Simulation summary

Sr2LaCu9 [C2/m], neutral Cu vacancy defect (Vac_Cu) (site 1 of 3), 36-atom cell by r²SCAN => mean radial shift ⟨Δr⟩ of the defect's first neighbours (negative if inward) 0.099 Å, maximum atomic displacement in the host lattice 0.114 Å
RuPt [P4/nmm], neutral Ru vacancy defect (Vac_Ru), 36-atom cell by r²SCAN => mean radial shift ⟨Δr⟩ of the defect's first neighbours (negative if inward) -0.027 Å, maximum atomic displacement in the host lattice 0.059 Å
CdZn5S6 [Cm], neutral S vacancy defect (Vac_S) (site 2 of 6), 24-atom cell by r²SCAN => mean radial shift ⟨Δr⟩ of the defect's first neighbours (negative if inward) -0.154 Å, maximum atomic displacement in the host lattice 0.802 Å
La2NiZnO6 [C2/m], neutral La vacancy defect (Vac_La), 40-atom cell by r²SCAN => mean radial shift ⟨Δr⟩ of the defect's first neighbours (negative if inward) 0.220 Å, maximum atomic displacement in the host lattice 0.254 Å
BaLaRu2Ge2 [P4mm], neutral Ge vacancy defect (Vac_Ge) (site 2 of 2), 24-atom cell by r²SCAN => mean radial shift ⟨Δr⟩ of the defect's first neighbours (negative if inward) 0.082 Å, maximum atomic displacement in the host lattice 0.192 Å
double perovskite Ca2FeOsO6, neutral Ca on the Fe site (Ca_Fe), 40-atom cell by r²SCAN => mean radial shift ⟨Δr⟩ of the defect's first neighbours (negative if inward) 0.162 Å, maximum atomic displacement in the host lattice 0.211 Å
MgSc2HfN4 [P2/m], neutral Hf vacancy defect (Vac_Hf), 32-atom cell by r²SCAN => mean radial shift ⟨Δr⟩ of the defect's first neighbours (negative if inward) 0.177 Å, maximum atomic displacement in the host lattice 0.186 Å
ScPtGa [P-6m2], neutral Ga vacancy defect (Vac_Ga), 36-atom cell by r²SCAN => mean radial shift ⟨Δr⟩ of the defect's first neighbours (negative if inward) 0.001 Å
CaScPt2Al [I-4m2], neutral Ca on the Sc site (Ca_Sc), 45-atom cell by r²SCAN => mean radial shift ⟨Δr⟩ of the defect's first neighbours (negative if inward) 0.076 Å, maximum atomic displacement in the host lattice 0.122 Å
CrCo2Ge [Fm-3m], neutral Ge vacancy defect (Vac_Ge), 32-atom cell by r²SCAN => mean radial shift ⟨Δr⟩ of the defect's first neighbours (negative if inward) -0.041 Å, maximum atomic displacement in the host lattice 0.041 Å
tetragonal perovskite BaTiO3, neutral O vacancy defect (Vac_O) (next to 2 Ti), 40-atom cell by PBEsol => mean radial shift ⟨Δr⟩ of the defect's first neighbours (negative if inward) 0.222 Å, maximum atomic displacement in the host lattice 0.260 Å
Sr2ScSbO6 [I4/m], neutral Sr vacancy defect (Vac_Sr), 30-atom cell by r²SCAN => mean radial shift ⟨Δr⟩ of the defect's first neighbours (negative if inward) 0.065 Å, maximum atomic displacement in the host lattice 0.260 Å
Li2MnF5 [C2/c], neutral F vacancy defect (Vac_F) (next to 3 Li and 1 Mn), 32-atom cell by r²SCAN => mean radial shift ⟨Δr⟩ of the defect's first neighbours (negative if inward) 0.267 Å, maximum atomic displacement in the host lattice 0.412 Å
Nb2PtNi [P4/mmm], neutral Pt vacancy defect (Vac_Pt), 32-atom cell by r²SCAN => mean radial shift ⟨Δr⟩ of the defect's first neighbours (negative if inward) -0.033 Å, maximum atomic displacement in the host lattice 0.098 Å
YPd6Ga4 [P-6m2], neutral Y on the Pd site (Y_Pd) (4-fold site), 33-atom cell by r²SCAN => mean radial shift ⟨Δr⟩ of the defect's first neighbours (negative if inward) 0.243 Å, maximum atomic displacement in the host lattice 0.282 Å
LiMnSb [P4/nmm], neutral Sb vacancy defect (Vac_Sb), 24-atom cell by r²SCAN => mean radial shift ⟨Δr⟩ of the defect's first neighbours (negative if inward) -0.128 Å, maximum atomic displacement in the host lattice 0.276 Å